{"formula": "CCHC(CC)CHCHCC adsorbed on Ru(0001) with an O precoverage of 9.8 nm⁻²", "case": "lateral cell area: 1.02 nm²", "xc": "rev-vdW-DF2", "remark": "this method missed its lab check on clean surfaces; the layer rearranges into a higher form than its reference, and a lower one may exist; an adsorbed state may be short-lived", "formation energy w.r.t. CH4(g) + H2(g) [eV]": 13.94, "shift in adsorption energy vs. the clean surface (positive if weaker) [eV]": 4.08}
{"formula": "bulk Ge (Fd-3m) containing B_Ge defects at a site fraction of 0.463% (2.0×10²⁰ cm⁻³)", "case": "neutral dopants in a periodic supercell, undoped r2SCAN lattice parameters, without SOC, CBM taken at L", "xc": "r²SCAN", "remark": "not checked against measurements", "depth of EF below the valence-band edge for rigid undoped-host bands with the same hole count [eV]": 0.153, "DOS at the Fermi level in the rigid-band approximation (undoped host, same hole density) [per eV per cm³]": 2.1e+21}